When a sheet of NbSeSI2 in P-1 (2 layers) is calculated with r2SCAN+D3(BJ), the effective mass of electrons is 0.96 m_e.
When InRhBr6 in C2 is calculated with r2SCAN+rVV10, the effective mass of electrons is 2.13 m_e.